Calculated properties

Crystal  System  Functional  Remark  Result
InGaZnO4 glass  reaction Zn-O + HBr → Zn-Br + H-O of one molecule with one Zn-O bond, one Zn–O bond (2.05 Å, chosen for a low saddle-point energy), Zn under attack 4-fold coordinated by O, leaving O shared by 2 Ga and 2 Zn at 99°, 113° and 126° to the bond  rev-vdW-DF2 on r2SCAN+rVV10 geometries  the same calculation in r2SCAN+rVV10 missed its lab check on reaction energies; a learned potential made the glass; other bonds change too; the search is unsure in glasses with a metal; the molecule falls apart with no barrier  energy of reaction from the separated gas molecule and glass, negative when energetically favored 0.07 eV
the reaction H2* + F* → HF* + H* on Mo(321) precovered with 10.8 F per nm²  1.11 nm² cell  rev-vdW-DF2  not checked against measurements  reaction energy with each species adsorbed separately 0.27 eV
SiHCl3* → SiHCl2* + Cl* on NiSi(111) (Ni/Si-terminated) with 1.9 nm⁻² of preadsorbed acetylacetonate  1.54 nm² cell, acac: acetylacetonate  optB88-vdW//rev-vdW-DF2  not checked against measurements  reaction energy with each species adsorbed separately -1.15 eV
surface reaction NH3* + Cl* → NH2* + HCl* on the Si-terminated Mo5Si3(110) surface  -  rev-vdW-DF2  not checked against measurements  reaction energy with each species adsorbed separately 1.05 eV
As2Se3 glass  reaction Se-Se + HCl → Se-Cl + H-Se of one molecule with one Se-Se bond, at a representative 2.35 Å bond whose attacked Se binds 1 Se and 1 As and whose leaving Se binds 1 Se and 1 As at 103° to the bond  r2SCAN on r2SCAN+rVV10 geometries  the same calculation in r2SCAN+rVV10 missed its lab check on reaction energies; a learned potential made the glass  energy of reaction from the separated gas molecule and glass, negative when energetically favored 1.33 eV
low-density non-crystalline SiO2  reaction Si-O + H2 → Si-H + H-O of one molecule with one Si-O bond, averaged over 3 representative bonds  PBE0-D3(BJ) on r2SCAN+rVV10 geometries  the same calculation in r2SCAN+rVV10 missed its lab check on reaction energies; the glass is a bond-switching model; at some sites the attacked bond doesn't fully break  energy of reaction from the separated gas molecule and glass, negative when energetically favored 1.59 eV
bond scission in (CH3)3CNH2* yielding (CH3)3CNH* + H* on Al-terminated Al3Ta(110) after adsorption of an additional 17.2 Al atoms nm⁻²  surface cell area 1.4 nm²  rev-vdW-DF2  not checked against measurements  reaction energy with each species adsorbed separately -0.41 eV
surface reaction SiH3CH3* → CH3* + SiH3* over Si-terminated C54-phase TiSi2(111) pre-covered by 1.7 adsorbed C6H6 per square nanometre  surface cell area 1.82 nm²  optB88-vdW//rev-vdW-DF2  not checked against measurements; an adsorbed state may be short-lived  reaction energy with each species adsorbed separately 0.08 eV